{"compound": "Ba₂AuZn₇", "space_group": "P-4m2", "method": "r2SCAN", "nearest-neighbour Zn–Zn distance [angstrom]": 2.60, "NN Au–Zn separation [angstrom]": 2.62, "NN Ba–Zn separation [angstrom]": 3.48}
{"compound": "LaFe₂SnO₆", "space_group": "P1", "method": "r²SCAN+U", "5d orbital population per La atom (occupied states)": 1.2, "VBM-referenced center of mass of the occupied La 5d partial DOS [eV]": -4.27, "4f orbital population per La atom (occupied states)": 0.2, "VBM-referenced center of mass of the occupied La 4f partial DOS [eV]": -3.16, "3d orbital population per Fe atom (occupied states)": 5.9, "VBM-referenced center of mass of the occupied Fe 3d partial DOS [eV]": -4.91}
{"compound": "LaAg₃Si₂", "space_group": "C2/m", "method": "r2SCAN", "Im ε_inter at ħω = 0.5 eV": 61, "Im ε_inter at ħω = 0.75 eV": 33, "Im ε_inter at ħω = 1 eV": 26, "Im ε_inter at ħω = 1.25 eV": 22, "Im ε_inter at ħω = 1.5 eV": 18, "Im ε_inter at ħω = 2 eV": 15}
{"compound": "Ag₃AuZn₂", "space_group": "C2/m", "method": "r2SCAN", "R(450 nm) [%]": 69, "R(550 nm) [%]": 83, "R(633 nm) [%]": 85, "R(650 nm) [%]": 86}